* In5Sn (C2/m), 119Sn Mössbauer spectrum: DFT-r2SCAN isomer shift (IS) at the Sn site relative to CaSnO3 or SnO2 2.66 mm/s, Sn Mössbauer ΔEQ 0.77 mm/s, Sn-site Vzz -9.04 ×10²¹ V/m², asymmetry parameter of the electric field gradient at Sn 0.43
* Fe2Pd8Sn (C2/m), 119Sn Mössbauer spectrum: DFT-r2SCAN isomer shift (IS) at the Sn site relative to CaSnO3 or SnO2 1.51 mm/s, Sn Mössbauer ΔEQ 0.64 mm/s, Sn-site Vzz -7.67 ×10²¹ V/m², asymmetry parameter of the electric field gradient at Sn 0.12
* Mg3PdAl3Sn2 (P-62m), 119Sn Mössbauer spectrum: DFT-r2SCAN isomer shift (IS) at the Sn site relative to CaSnO3 or SnO2 1.90 mm/s, Sn Mössbauer ΔEQ -0.03 mm/s, Sn-site Vzz 0.33 ×10²¹ V/m², asymmetry parameter of the electric field gradient at Sn 0.00
* Li3Pu3SnS8 (R-3m), 119Sn Mössbauer spectrum: DFT-r2SCAN isomer shift (IS) at the Sn site relative to CaSnO3 or SnO2 1.30 mm/s, Sn Mössbauer ΔEQ 0.13 mm/s, Sn-site Vzz -1.61 ×10²¹ V/m², asymmetry parameter of the electric field gradient at Sn 0.00